Calculated properties

When alpha-Li₃BO₃ is calculated with r²SCAN+rVV10, the crystallographic density Dx is 2.22 g cm⁻³, the E_hull (compound itself excluded from the hull) is -75 meV atom⁻¹ and the cohesive energy (E_coh) is 5.24 eV per atom.
We ran r²SCAN on TmVO3 (space group Pnma) and found that its crystallographic density Dx is 8.17 g cm⁻³.